First-principles data

Compound  Space group  Case  Method  Remark  Result
one Ag atom on free-standing graphene with a trivacancy  -  saddle-point geometry for through-sheet diffusion  r2SCAN+rVV10  -  atom–sheet distance, measured from the sheet's mid-plane 1.36 angstrom; q_Bader(Ag) 0.46 e; Hirshfeld magnetic moment of Ag 0.00 μB; N↑ − N↓ 0 μB; minimum Ag–C separation 2.11 angstrom; sheet deformation energy 0.46 eV
amorphous In-Zn oxide (In:Zn = 2:1)  -  O atom (bonded to 3 In and 1 Zn; 2.61 Å from the defect) at an O vacancy (charge 0; the missing O was bonded to 3 In and 1 Zn; nearest metals In at 1.7 Å, Zn at 1.8 Å, In at 2.2 Å, In at 3.0 Å and In at 3.3 Å)  r²SCAN  not checked against measurements; a learned potential made the glass; it may ionize in a larger cell; with the core hole its sign may differ  initial-state O 1s core-level shift (CLS) from the mean O binding energy in the defect-free film 0.54 eV; O 1s binding energy shift in the initial-state approximation, relative to the same atom without the defect 0.14 eV
adlayer of MoCp on Mo/N-terminated β-Mo2N(001)  -  supercell area of 1.62 nm²  rev-vdW-DF2  -  work function at an adsorbate density of 0.6 nm⁻² 3.97 eV; layer-averaged Bader charge of the adsorbates at a surface density of 0.6 nm⁻² 0.26 e; work function at an adsorbate density of 1.9 nm⁻² 3.59 eV; layer-averaged Bader charge of the adsorbates at a surface density of 1.9 nm⁻² 0.02 e; work function at an adsorbate density of 3.1 nm⁻² 3.55 eV; layer-averaged Bader charge of the adsorbates at a surface density of 3.1 nm⁻² 0.02 e
dissociation of adsorbed cyclo[CH2CH2CH2CH2CH2] into cyclo[CH2CH2CH2CH2CH]* and H* on Ru(0001)  -  -  harmonic transition-state theory on rev-vdW-DF2  this method missed its lab check on barriers  log10(k1/s⁻¹), forward step, T = 200 °C 6.9; log10(k1/s⁻¹), forward step, T = 300 °C 7.9; log10(k1/s⁻¹), forward step, T = 400 °C 8.6; lg(k_rev/s⁻¹) at 300 °C, site-normalised, unit coverages 5.8; log₁₀ of the surface reaction probability per collision from the gas phase at 300 °C -2.8
Si (silicon)  -  Re in an interstitial position, charge 0, spin 1/2, about D2 symmetry, nucleus: Si with 4 Si at 2.36 Å, 6.08 Å from the atom with the most spin, mean of 8 alike  DD-PBE0 on HSE06 geometries  sensitive to the k-mesh  N↑ − N↓ in the atom's Voronoi cell 0.006 electrons
PtAl  P213  unsupported Ø 1.18 nm nanowire with [111] axial orientation, made, modeled as a periodic Al32Pt32 cell of 64 atoms  PBEsol + non-self-consistent spin-orbit coupling on rescaled r2SCAN geometries  -  electronic density of states at the Fermi energy, N(EF) 0.426 states/(eV atom)
the gas-phase ion-pair formation e⁻ + InMe2(OH) → InMe2⁺ + OH⁻ + e⁻  -  -  CCSD(T)//ωB97X-D3(BJ)  not checked against measurements  thermochemical reaction threshold ΔE(0 K) 8.12 eV
Ti lattice-matched in-plane to an Al(110) substrate  -  -  GGA-PBEsol  the same calculation in r2SCAN+rVV10 missed its lab check on wetting  layer 1 addition energy per atom, relative to the equilibrium bulk metal (negative: wets) 0.38 eV; film growth energy per atom for monolayer 2, referenced to the relaxed bulk metal -0.15 eV; film growth energy per atom for monolayer 3, referenced to the relaxed bulk metal 0.04 eV; formation energy of the first monolayer per unit area, from the bulk metal and the bare substrate 0.54 J/m²; −E_ads per atom for the first monolayer, relative to free atoms (positive = bound) 5.44 eV; overlayer-to-subsurface energy difference per atom, E_sub − E_surf, for the first ML capped by one substrate layer -1.09 eV
c-boron nitride  -  C dopant on a N site  r²SCAN  -  unpaired-electron count n_unp at a net charge of 0 1; unpaired-electron count n_unp at a net charge of -1 0.0
amorphous In-Ga-Zn oxide (In:Ga:Zn = 1:2:1)  -  O atom (bonded to 2 Ga and 1 Zn; 3.08 Å from the defect) at interstitial H (charge -1; as H on metal; nearest metals Ga at 1.6 Å, Ga at 2.4 Å, Ga at 2.7 Å, Ga at 2.8 Å and Zn at 3.4 Å)  LAK on r2SCAN geometries  such values missed their lab check; a learned potential made the glass; usually not the lowest form at this charge  oxygen-17 quadrupolar coupling C_Q 5.16 MHz
gaseous ZnEt2(SMe2)⁺  -  doublet, cation of: (dimethyl sulfide)diethylzinc  ωB97X-D3(BJ)  -  shortest central atom–ligand distance d(Zn–C) 1.962 angstrom; longest center-to-ligand Zn–C distance 2.276 angstrom; Zn-S internuclear distance 2.345 angstrom; C-Zn-C bond angle 110 degrees; smallest C–Zn–S bond angle 101 degrees; largest C–Zn–S bond angle 149 degrees
NiSi2  -  (132) surface, fluorite structure, unreconstructed, terrace ending in a whole Si-Ni-Si layer, vicinal to (111), second lowest-energy edge termination in PBEsol at midway chemical potentials, whose least coordinated atom is Si with 5 neighbours, with 1 more Si atom per period than the crystal and its terraces would have  GGA-PBEsol  not checked against measurements  γ_surf (chemical potentials midway between the pure elements' limits) 1.5 J/m²